DFT results

We ran PBEsol on Si defect model 622329 (extra atoms: 3 C, 2 N) and found that its energy relative to the starting structure is -1.84 eV.